DFT results

4H-SiC in No. 186, scandium replacing silicon paired with oxygen replacing carbon, most stable geometry for each charge state | hybrid DFT (HSE06) (remark: not checked against measurements) | lowest diagonal component of the elastic dipole tensor in its principal axes, for charge state +1 and a Fermi level at the valence band edge (positive if it swells the crystal) 0.3 eV | middle of the three eigenvalues of the elastic dipole P, charge state q = +1, Fermi level pinned at the VBM, P > 0 for expansion 10.1 eV | largest principal value of the elastic dipole tensor in charge state +1 with the Fermi level at the VBM (positive for lattice expansion) 16.8 eV
wurtzite GaN in No. 186, sulfur replacing nitrogen paired with lithium replacing gallium, most stable geometry for each charge state | HSEsol (remark: not checked against measurements) | lowest diagonal component of the elastic dipole tensor in its principal axes, for charge state +1 and a Fermi level at the valence band edge (positive if it swells the crystal) 9.5 eV | middle of the three eigenvalues of the elastic dipole P, charge state q = +1, Fermi level pinned at the VBM, P > 0 for expansion 17.8 eV | largest principal value of the elastic dipole tensor in charge state +1 with the Fermi level at the VBM (positive for lattice expansion) 19.5 eV
quartz-type GeO2, magnesium replacing germanium, most stable geometry for each charge state | DD-r2SCAN (remark: not checked against measurements) | lowest diagonal component of the elastic dipole tensor in its principal axes, for charge state -2 and a Fermi level at the valence band edge (positive if it swells the crystal) 0.0 eV | middle of the three eigenvalues of the elastic dipole P, charge state q = -2, Fermi level pinned at the VBM, P > 0 for expansion 0.6 eV | largest principal value of the elastic dipole tensor in charge state -2 with the Fermi level at the VBM (positive for lattice expansion) 3.0 eV
cubic GaP, oxygen replacing phosphorus paired with magnesium replacing gallium, most stable geometry for each charge state | DD-r2SCAN (remark: not checked against measurements) | lowest diagonal component of the elastic dipole tensor in its principal axes, for charge state -2 and a Fermi level at the valence band edge (positive if it swells the crystal) -10.4 eV | middle of the three eigenvalues of the elastic dipole P, charge state q = -2, Fermi level pinned at the VBM, P > 0 for expansion -9.1 eV | largest principal value of the elastic dipole tensor in charge state -2 with the Fermi level at the VBM (positive for lattice expansion) 4.8 eV